Computed values

Compound	Symmetry	Theory	Result
AgW3	Fm-3m	DFT-PBEsol	ρ_calc 17.17 g/cc; average nearest-neighbour interatomic distance 2.746 Å; lattice constant a 6.341 Å; average nearest-neighbor distance at the 8-coordinate Ag site 2.746 Å
Sr4Ag3Ga	Pmm2	r²SCAN+SOC	mean density of states in a window of roughly ±0.2 eV centred on E_F 0.639 states/eV per atom